r2SCAN+rVV10 run on tetragonal UTl4Te5 (I4/m, No. 87) finished: electrons per atom (filled shells, Tl 6s) = 1.8, band centre from the Fermi level (filled shells, Tl 6s) = -4.93 eV, electrons per atom (filled shells, Tl 6p) = 1.3, electrons per atom (filled shells, U 6d) = 2.4, electrons per atom (filled shells, U 5f) = 2.9, band centre from the Fermi level (filled shells, U 5f) = -0.95 eV
r2SCAN+rVV10 run on cubic Cr2MnTe4 (Fd-3m, No. 227) finished: site moments (Mn) = 4.28 μB, site moments (Cr) = 3.27 μB, site moments (Te) = -0.13 μB
r²SCAN run on Eu4N2HBr (R-3m) finished: resistivity times mean free path along worst axis = 196 ×10⁻¹⁶ Ω m², spin polarisation of current = 100 %
r²SCAN run on hexagonal Zn3Pt2Ca (P6/mmm, No. 191) finished: volume = 17.6 Å³ per atom
r²SCAN run on In2Rh3S2 shandite finished: wavelength (dip in reflectance) = 400 nm, reflectance (dip in reflectance) = 37 %
r2SCAN+rVV10 run on C22H16O2 (P1) finished: nearest neighbours (C–H) = 1.08 Å, nearest neighbours (C–O) = 1.22 Å, nearest neighbours (C–C) = 1.36 Å
r²SCAN run on monoclinic CaSiO3 (monocalcium silicate) (C2/m, No. 12) finished: elastic constant (C46) = 4.4 GPa
r²SCAN run on tetragonal InAu9Ag2 (P4/mmm, No. 123) finished: mean Bader basin volume (Ag) = 15.2 Å³, mean Bader basin volume (Au) = 18.6 Å³, mean Bader basin volume (In) = 15.2 Å³
r2SCAN+U+rVV10 run on orthorhombic CoTl3Br6 (Cmc21, No. 36) finished: magnetic moment = 0.23 μB per atom
r2SCAN+rVV10 run on triclinic C17H16N4O2 (P-1, No. 2) finished: electrons per atom (filled shells, C 2p) = 2.7, band centre from the valence band top (filled shells, C 2p) = -4.57 eV, electrons per atom (filled shells, H 1s) = 0.7, band centre from the valence band top (filled shells, H 1s) = -5.47 eV, electrons per atom (filled shells, O 2p) = 4.1, band centre from the valence band top (filled shells, O 2p) = -4.49 eV
r²SCAN run on monoclinic Sn2Ag3Ba (C2/m, No. 12) finished: volume = 25.9 Å³ per atom
r²SCAN run on rhombohedral Ga7Ag2Ca3 (R-3m, No. 166) finished: resistivity times mean free path along worst axis = 21.5 ×10⁻¹⁶ Ω m²
r2SCAN+U run on triclinic TlMnS2O8 (P-1, No. 2) finished: electron effective mass = 16.00 electron masses
r²SCAN run on rhombohedral NpEuP2 (R-3m, No. 166) finished: calculated band gap with spin-orbit coupling = 0.00 eV
r²SCAN run on rhombohedral NpRb6O6 (R-3, No. 148) finished: nearest neighbours (Np–O) = 2.10 Å, nearest neighbours (Rb–O) = 2.73 Å
r2SCAN+rVV10 run on triclinic C34H31NO2 (P1, No. 1) finished: formation energy = -0.07 eV per atom
r²SCAN run on Ti6Mn5Au (Immm) finished: mean Bader basin volume (Ti) = 11.2 Å³, mean Bader basin volume (Mn) = 17.6 Å³, mean Bader basin volume (Au) = 25.0 Å³
r²SCAN run on monoclinic Al3Mn2Mo4C3 (C2/c, No. 15) finished: states at the Fermi level = 0.49 per eV per atom
r2SCAN+rVV10 run on triclinic C10H10Br2HgN6O2 (P-1, No. 2) finished: mean Bader basin volume (Hg) = 21.2 Å³, mean Bader basin volume (C) = 8.5 Å³, mean Bader basin volume (O) = 17.7 Å³, mean Bader basin volume (N) = 15.4 Å³, mean Bader basin volume (H) = 4.7 Å³, mean Bader basin volume (Br) = 34.6 Å³
r²SCAN run on tetragonal Bi2SrO4 (I41, No. 80) finished: volume = 18.7 Å³ per atom
r²SCAN run on VCr3Mn4 (Pmmm) finished: interband ε2 (0.5 eV) = 14, interband ε2 (0.75 eV) = 8.0, interband ε2 (1 eV) = 9.2, interband ε2 (1.25 eV) = 13, interband ε2 (1.5 eV) = 18, interband ε2 (2 eV) = 15
r²SCAN run on tetragonal ZnCu2AsS4 (I-42m, No. 121) finished: electrons per atom (filled shells, Cu 3d) = 9.7, band centre from the Fermi level (filled shells, Cu 3d) = -2.40 eV, electrons per atom (filled shells, Zn 3d) = 10, band centre from the Fermi level (filled shells, Zn 3d) = -7.54 eV, electrons per atom (filled shells, As 4s) = 1.8, band centre from the Fermi level (filled shells, As 4s) = -11.59 eV
r²SCAN run on monoclinic NdS2 (neodymium disulfide) (P21/c, No. 14) finished: distance to the next valence band = 0.00 eV
r²SCAN run on orthorhombic Ga3CuRh4 (Pmmm, No. 47) finished: plasma frequency = 4.28 eV, rms Fermi velocity = 4.59 ×10⁵ m/s, resistivity times mean free path = 13.7 ×10⁻¹⁶ Ω m², lowest plasma frequency = 4.12 eV, highest plasma frequency = 4.58 eV, resistivity times mean free path along best axis = 11.6 ×10⁻¹⁶ Ω m²